Calculated properties

When a neutral In vacancy in InGaP2 (space group R-3m) (28-atom cell, from the pure elements) is calculated with DFT (r2SCAN), the formation enthalpy is 2.04 eV.